DFT results

At the r²SCAN level, vacancy-mediated migration of Ag in TiRu (space group Pm-3m) (Ti sublattice, paired with V_Ti, rich limits at the elemental references or the onset of spontaneous vacancy formation, other compounds not considered) (remark: this method missed its lab check; may not be converged with the cell's size; an upper bound; diffusion in real samples may be far faster) shows an Ea for diffusion, equilibrium cv, Ru-rich of 5.02 eV and an Ea for diffusion, equilibrium cv, Ti-rich of 6.72 eV.
At the HSE level, an O vacancy with 2 La in place of 2 Hf beside it near the interface of monoclinic HfO2(001) on amorphous SiO2 (0.2 Å into the monoclinic HfO2 from interface 1) (remark: one site in one model; a metastable level; this method missed its lab check) shows a Fermi level above the monoclinic HfO2 VBM at which charge states -1 and -2 have equal formation energy of 3.35 eV.
At the r²SCAN+rVV10 level, a neutral Te atom on Si's site in clean P-terminated Si(001)-(2×1) (periodic surface cell, 2.36 nm²) (remark: includes a rearrangement of the surface) shows a mean Te–host bond length in the fourth atomic layer (between the dimer rows) of 2.63 Å.
According to r²SCAN, Ni-site Sn in NiSi2 (nickel disilicide) (space group Fm-3m) (element-rich limits at μi = μi(pure element) or where a vacancy formation energy reaches zero, other compounds neglected) (remark: not checked against measurements) has a dissolution energy of Sn from bulk Sn (Ni-rich) of 5.04 eV and a dissolution energy of Sn from bulk Sn (Si-rich) of 4.71 eV.